First-principles data

HSE predicts that the copper tungsten oxide Cu3WO6 (Pa-3, no. 205) has a ΔH_f of -1.27 eV atom⁻¹.